When BeZr2Ge3Se in P4/nmm is calculated with DFT-r2SCAN, the density is 6.71 g/cm³, the energy above competing phases is 42 meV/atom, the cohesive energy is 4.96 eV/atom and the states at Fermi level is 0.13 per eV per atom.

We ran DFT-r2SCAN on CsNaCa2Re2O10 in P21/m and found that its density is 5.02 g/cm³, its energy above competing phases is 29 meV/atom and its cohesive energy is 5.41 eV/atom.